With rev-vdW-DF2, we obtain for CCHCHCHCHC(a) → CCHCHCHCC(a) + H(a) on the Ir(111) surface with a preadsorbed nitrogen density of 3.9 atoms/nm² (slab cell with a surface area of 1.03 nm²) a C-H distance in the transition state (breaking bond) of 1.41 Å, a magnitude of the transition state's imaginary frequency (rigid slab) of 1170 cm-1, a net Bader charge on the adsorbate in the transition state of -0.48 e and a zero-point correction to the forward barrier of -0.19 eV.